Crystal	Case	Method	Remark	Result
Σ = 17 [001](410) symmetrical tilt boundary in NaCl-type TiN	-	RPBE	not checked against measurements	work of separation into two free surfaces 1.13 J m-2
Σ = 3 asymmetrical [1$\bar{1}$0] tilt boundary (552)/(112) in b.c.c. tungsten	-	DFT (r2SCAN)	not checked against measurements	work of separation into two free surfaces 5.18 J m-2
high-angle Σ5 (310)[001] symmetric tilt GB of fcc Ag	-	RPBE	not checked against measurements	work of separation into two free surfaces 0.94 J m-2
Σ3 (112)[1-10] symmetric tilt grain boundary in fluorite CoSi2	-	DFT-PBEsol	not checked against measurements; may include another fault beside the boundary; a lower structure may exist	work of separation into two free surfaces 3.69 J m-2
the Σ17 (410)[001] symmetric tilt grain boundary in rock-salt TaC	-	DFT (r2SCAN)	not checked against measurements	work of separation into two free surfaces 1.99 J m-2
CsCl-type RhAl Σ17 (410)[001] STGB	-	DFT-PBEsol	not checked against measurements	work of separation into two free surfaces 3.91 J m-2
O-decorated interface (3.3 O/nm²) between the Al and Al$_{2}$ terminations of θ-CuAl$_{2}$(110)	listed from the bottom up, close-packed rows parallel	DFT (r2SCAN)	this method missed its lab check; an idealized interface	work of separation for the easiest cleavage plane 2.20 J m-2
interface between fcc Cu(111) and hcp Ru(0001) with 2.7 interfacial oxygen atoms per nm²	listed from the bottom up, matched at 13:12 surface cells, strained by up to 1.4%, each crystal's close-packed rows turned from the last one's by 16°	DFT-PBEsol	the same calculation in r2SCAN missed its lab check; an idealized interface; a lower structure may exist	work of separation for the easiest cleavage plane 2.65 J m-2
(109)[010] symmetric tilt grain boundary in WSi$_{2}$ with the C11b structure	-	RPBE	not checked against measurements	work of separation into two free surfaces 2.94 J m-2
rock-salt MgO Σ3 (441)/(225)[1$\bar{1}$0] asymmetric tilt grain boundary	-	DFT (r2SCAN)	not checked against measurements	work of separation into two free surfaces 3.85 J m-2
Σ5 (210)[001] symmetric tilt grain boundary in CsCl-type NiAl	-	RPBE	not checked against measurements	work of separation into two free surfaces 2.67 J m-2
(10$\bar{1}$6) twin boundary of WC-structured TaN	-	RPBE	not checked against measurements	work of separation into two free surfaces 3.70 J m-2
the (10-12)[1-210] symmetric tilt grain boundary in hcp Os	-	DFT-PBEsol	not checked against measurements	work of separation into two free surfaces 6.87 J m-2
the fcc Cu(111) / 3 Si atoms per nm² / fcc Cu(111) junction	listed from the bottom up, close-packed rows parallel, the two leads twinned	DFT-PBEsol	the same calculation in r2SCAN missed its lab check; an idealized interface	work of separation for the easiest cleavage plane 3.07 J m-2
hcp Re (22$\bar{4}$3)[1$\bar{1}$00] symmetric tilt grain boundary	-	DFT (r2SCAN)	not checked against measurements; may depend on the cell's size	work of separation into two free surfaces 5.90 J m-2
Σ5 (310)[001] symmetric tilt grain boundary in rutile SnO2	-	hybrid DFT (HSE06)	not checked against measurements	work of separation into two free surfaces 1.65 J m-2
S at 12.3 atoms per nm² sandwiched between hcp Ru(0001) leads	listed from the bottom up, close-packed rows parallel	DFT-PBEsol	the same calculation in r2SCAN missed its lab check; an idealized interface	work of separation for the easiest cleavage plane 0.99 J m-2
coincidence interface of NiAl(110) with O-terminated α-quartz SiO2(0001)	matched at 15:8 surface cells, rotated by 30°, SiO2 strained by 2.9% and 0.8%	RPBE	the same calculation in r2SCAN missed its lab check; an idealized interface; a lower structure may exist; the partner has distorted; the bare oxygen-rich face may have a lower form; its electronic or magnetic state is unsure	W$_{sep}$ (each side retains its interfacial atoms) 4.60 J m-2
(310) twin boundary of MnP-structured NiSi	-	RPBE	not checked against measurements	work of separation into two free surfaces 2.71 J m-2
Σ61 (650)[001] symmetric tilt grain boundary in diamond-cubic Si	-	hybrid DFT (HSE06)	not checked against measurements; may depend on the cell's size	work of separation into two free surfaces 2.88 J m-2
Σ21(541)[$\bar{1}$11] STGB in fcc Rh	-	DFT (r2SCAN)	not checked against measurements; a lower structure may exist	work of separation into two free surfaces 3.83 J m-2
Σ51 (772)[1-10] symmetric tilt grain boundary in bcc Ta	-	RPBE	not checked against measurements; may depend on the cell's size	work of separation into two free surfaces 3.63 J m-2
the Mo-terminated A15 Mo3Si(001) / 2.8 O atoms per nm² / Mo2Si-terminated A15 Mo3Si(001) junction	listed from the bottom up, close-packed rows parallel	DFT-PBEsol	the same calculation in r2SCAN missed its lab check; an idealized interface	work of separation for the easiest cleavage plane 4.05 J m-2
hcp Ti (10$\bar{1}$1)[1$\bar{2}$10] symmetric tilt grain boundary	-	DFT-PBEsol	not checked against measurements	work of separation into two free surfaces 4.12 J m-2
Σ21 (4-21)[11-2] symmetric tilt grain boundary in CsCl-type RuAl	-	DFT-PBEsol	not checked against measurements	work of separation into two free surfaces 4.04 J m-2
(21$\bar{3}$3) twin boundary in hcp Hf	-	RPBE	not checked against measurements; may depend on the cell's size	work of separation into two free surfaces 2.81 J m-2
Σ5 (210)[001] symmetric tilt grain boundary in rock-salt ZrN	-	DFT (r2SCAN)	not checked against measurements	work of separation into two free surfaces 2.58 J m-2
($\bar{2}$21) twin boundary in the monoclinic phase of HfO$_{2}$	-	hybrid DFT (HSE06)	not checked against measurements; may depend on the cell's size	work of separation into two free surfaces 1.38 J m-2
Σ41 (910)[001] symmetric tilt grain boundary in bcc Nb	-	RPBE	not checked against measurements; may depend on the cell's size	work of separation into two free surfaces 3.71 J m-2
[1$\bar{1}$0] STGB Σ99(771) of fcc-Au	-	DFT-PBEsol	not checked against measurements; a lower structure may exist; the work of separation may be too high; may not be converged; may depend on the cell's size	work of separation into two free surfaces 2.00 J m-2
the Σ31 (651)[-111] symmetric tilt grain boundary in CsCl-type IrAl	-	DFT-PBEsol	not checked against measurements	work of separation into two free surfaces 3.26 J m-2
Σ3(11$\bar{1}$)/($\bar{1}$$\bar{1}$5)[1$\bar{1}$0] asymmetric tilt GB in diamond cubic C	-	hybrid DFT (HSE06)	not checked against measurements; a lower structure may exist; the boundary was relaxed in a higher electronic state	work of separation into two free surfaces 7.90 J m-2